Calculated properties

[HISS] PdRuTi₄ (P4/mmm), under biaxial strain of -1% in the (001) plane: total energy per atom referenced to zero strain = 2.257 meV/atom, mean in-plane stress (negative in compression) = -2.659 GPa
[r²SCAN] BiLi₂Rb₄Sb (Amm2), ε_[001] = -3%, uniaxial: calculated electronic band gap = 1.01 eV
[HSE06+BSE] MgF2 (Pa-3): binding energy of the lowest Q = 0 exciton = 1.474 eV, lowest bright exciton energy = 7.879 eV, refractive index at 589 nm including excitonic effects = 1.458; vs observed: MgF2 (P42/mnm): refractive index = 1.38 (at 500 nm)
[SOGGA11] B₃N₂P (Imm2): speed of sound (shear waves, polycrystal) = 8.677 km s⁻¹, Debye temperature ΘD from the average sound velocity = 1449 K